{"formula": "MgVO2(PO4)", "sg": "P1", "xc": "r²SCAN", "volume [Å³/atom]": 11}
{"formula": "TaOI3 (tantalum oxytriiodide)", "sg": "C2/m", "xc": "r²SCAN+rVV10", "volume [Å³/atom]": 31}
{"formula": "TlIO3 (thallous iodate)", "sg": "R3m", "xc": "r²SCAN", "volume [Å³/atom]": 19}
{"formula": "ScZr2C3", "sg": "P-3m1", "xc": "r²SCAN", "volume [Å³/atom]": 13}